First-principles data

formula, symmetry, system, theory, formation energy [eV/atom]
Y₂NbO₅, P1̄, -, DFT (r2SCAN), -3.5
Co₃TiS₅, P3̄m1, no spin, r2SCAN+rVV10, -0.8
ordered CuIn₀.₄Ga₀.₆S₂, I4̄, -, DFT (r2SCAN), -0.7
ZrB8, P-3m1, -, DFT (r2SCAN), -0.2
SrCoSb₂S₅, P2₁/m, -, DFT (r2SCAN), -0.8
Nb₂Ni₃P₄, Cmce, -, r2SCAN+rVV10, -0.5
Ta₇BiP, C2/m, -, r2SCAN+rVV10, -0.3
Cu3RuO4, P-1, -, DFT (r2SCAN), -0.8
Ta₃Al₃Bi₄, P3m1, -, r2SCAN+rVV10, -0.1
LuBiMn₂Si₂O₁₀, C2, -, hybrid DFT (HSE06), -2.5
Ba₂SrGe₂, C2/c, -, DFT (r2SCAN), -0.6
BaTi₂PdAs₄, P1̄, -, DFT (r2SCAN), -0.9
Ni₂SiTe₄, R3m, -, r2SCAN+rVV10, -0.2
Y₂IrAuBi₂, P4̄m2, -, r2SCAN+D4, -0.9
LuHfCo4, F-43m, -, DFT (r2SCAN), -0.2
Hf₅CuAs₃, P6₃/mcm, -, DFT (r2SCAN), -0.8